Calculated properties

Compound, Symmetry, System, Method, Result
4H-gold, "P6_3/mmc, hexagonal", -, PBEsol, lowest zone-center optical phonon frequency (negative if imaginary) 30.50 1/cm
rutile lead dioxide, -, (110) in-plane biaxial strain of +1.5%, PBEsol, lowest zone-center optical phonon frequency (negative if imaginary) 40.91 1/cm
cubic FeTiBa2O6, "Fm-3m, cubic", -, PET-OMat-S (machine-learned potential), lowest zone-center optical phonon frequency (negative if imaginary) 121.2 1/cm
BaPtSb2, P2/m, -, PBEsol, lowest zone-center optical phonon frequency (negative if imaginary) 72.35 1/cm; EPC constant λ 0.226; electron mean free path λ (300 K) 17.07 nm
trigonal ordered WS0.75Se1.25, "P3m1, trigonal", -, r2SCAN+D3(BJ), lowest zone-center optical phonon frequency (negative if imaginary) 16.13 1/cm
rhombohedral LuCdAsS, "R3m, rhombohedral", -, HSE06, lowest zone-center optical phonon frequency (negative if imaginary) 34.32 1/cm
tetragonal Ag2RuZr, "I4/mmm, tetragonal", -, r2SCAN, lowest zone-center optical phonon frequency (negative if imaginary) 114.1 1/cm; ρ_ph(300 K) in the ab plane 27.75 μΩ·cm; phonon-limited electrical resistivity ρ_c at room temperature 12.21 μΩ·cm; EPC constant λ 0.206; electron mean free path λ (300 K) 11.87 nm
tetragonal InZnRh2, "P4/mmm, tetragonal", using the Rh2ZnAl cell parameters, PET-MAD-S 1.6 (machine-learned potential), lowest zone-center optical phonon frequency (negative if imaginary) 167.8 1/cm
rhombohedral Ga3InAs2Sb2, "R3m, rhombohedral", (11-20) in-plane biaxial strain of -1.5%, PBEsol, lowest zone-center optical phonon frequency (negative if imaginary) 26.97 1/cm
L12 TaIr3, Pm-3m, at 4 GPa, HISS, lowest zone-center optical phonon frequency (negative if imaginary) 138.3 1/cm
orthorhombic CuRuZr4, "Cmmm, orthorhombic", (100) in-plane biaxial strain of -1%, r2SCAN, lowest zone-center optical phonon frequency (negative if imaginary) 93.45 1/cm
hexagonal Ag2Ni3Y, "P6/mmm, hexagonal", -, MACE-MPA-0 (machine-learned potential), lowest zone-center optical phonon frequency (negative if imaginary) -41.77 1/cm